| Compound | Symmetry | Case | Functional | Remark | Result |
|---|---|---|---|---|---|
| monoclinic CaMg₃H₄As₄ | #3 | - | PBEsol | without LO-TO splitting | highest zone-center phonon frequency 1967 cm-1 |
| AgIn3Sb2Te2 | P-4m2 | - | HISS+SOC | - | volume 34 Å³/atom |
| orthorhombic AlSnCu | #46 | - | r²SCAN | - | density 6.708 g/cm³; mean distance to the nearest neighbour 2.645 Å; lattice constant a 5.221 Å; lattice constant b 6.314 Å; lattice constant c 6.284 Å; mean distance from Al to its 15 nearest neighbours 3.087 Å |
| monoclinic Ba₄ZnCuO₆ | #12 | - | r²SCAN | - | lattice constant a 5.645 Å; lattice constant b 13.16 Å; lattice constant c 5.644 Å; density 6.173 g/cm³; mean distance to the nearest neighbour 2.188 Å; β of the conventional cell 96.78 ° |
| In4NPAs2 | R3m | -2% uniaxial strain along [1-100] | PBEsol | - | lowest optical phonon at the zone centre (negative if imaginary) 32.08 cm⁻¹ |
| tetragonal Au₂AlGaS₄ | #82 | - | PET-OMat-S (machine-learned potential) | - | formation energy -0.5 eV/atom |
| tetragonal VMn₂ | #139 | - | LDA | - | density of states within about 0.2 eV of the Fermi level 1.118 states/eV per atom; mean Fermi velocity 3.287 10⁵ m/s |
| monoclinic Sr₅MgSeS₅ | #8 | - | GW (G0W0 from r2SCAN) | - | computed band gap 4.1 eV |